First-principles data

We ran rev-vdW-DF2//r2SCAN+rVV10 on tetrakis(ethylmethylamido)hafnium adsorbed on clean TiN(100) (supercell area of 1.16 nm²) (remark: not checked against measurements; crowded by its periodic images) and found that its ΔE_ads for the molecularly adsorbed state (negative = stable) is -2.33 eV.

We ran HSE06 on r2SCAN geometries on an O atom (bonded to 3 In; 3.74 Å from the defect) at interstitial H (charge -1; as a hydroxyl; nearest metals In at 2.3 Å, Zn at 2.4 Å, In at 2.5 Å, Zn at 2.5 Å and In at 2.7 Å) in non-crystalline In–Ga–Zn oxide with [In]:[Ga]:[Zn] = 4:1:1 (remark: such values missed their lab check; a learned potential made the glass; it may ionize in a larger cell; metals trap two of the electrons, and in HSE06 such forms are almost never as stable as charge +1) and found that its ¹⁷O quadrupole coupling C_Q (eQV_zz/h) is 2.98 MHz.

When Cl_S defect in a free-standing 1T-SnS₂ monolayer is calculated with rev-vdW-DF2, the lowest-energy charge state for a mid-gap Fermi level is 1 e.

When Al(CH₃CH(CH₂)CH₃)3 adsorbed on a (110)-oriented, aluminum-terminated Al₃Ta substrate is calculated with rev-vdW-DF2 (remark: this method missed its lab check on binding energies; some starts fell apart, so it may be short-lived), the harmonic Gibbs free energy of adsorption at 10 Pa and 200 °C is 0.30 eV, the harmonic Gibbs free energy of adsorption at 10 Pa and 300 °C is 0.60 eV and the harmonic Gibbs free energy of adsorption at 10 Pa and 400 °C is 0.90 eV.

We ran r²SCAN on an O atom (bonded to 4 Zn; 2.56 Å from the defect) at an O vacancy holding one H (charge -1; as H on metal; the missing O was bonded to 4 Zn; nearest metals Zn at 1.8 Å, Zn at 1.9 Å, Zn at 2.1 Å, Zn at 2.7 Å and Zn at 3.1 Å) in amorphous oxide of In and Zn in the atomic ratio 1:5 (remark: such values missed their lab check; a learned potential made the glass; it may ionize in a larger cell; metals trap two of the electrons, and in HSE06 such forms are almost never as stable as charge +1) and found that its ¹⁷O quadrupole coupling C_Q (eQV_zz/h) is -1.71 MHz and its EFG tensor asymmetry is 0.88.

We ran a collision-limit estimate on r2SCAN-D4//PBE0-D3(BJ) on the gas-phase reaction Zn(NMe2)(OH) → Zn(NMe2) + OH (remark: not checked against measurements) and found that its common logarithm of an upper bound on the high-pressure-limit rate constant in s⁻¹ at 200 °C is -26.6, its common logarithm of an upper bound on the high-pressure-limit rate constant in s⁻¹ at 300 °C is -18.9 and its common logarithm of an upper bound on the high-pressure-limit rate constant in s⁻¹ at 400 °C is -13.4.

When lanthanum-doped wurtzite AlN (33.3% of cation sites) ((0001) film, -1% biaxial strain, one Al₃₂La₁₆N₄₈ SQS) is calculated with r2SCAN+rVV10 (remark: the same calculation in HSE06 missed its lab check), the calculated E_gap (counting any defect levels) is 2.19 eV.

We ran DD-PBE0 on V_OH defect (one H inside an O vacancy) in a-In-Ga-Zn-O with In:Ga:Zn = 2:1:2 (averaged across sites) (remark: a learned potential made the glass; not checked against measurements) and found that its min. hopping barrier (single hop), H moving among metals, charge state +1 is 1.76 eV.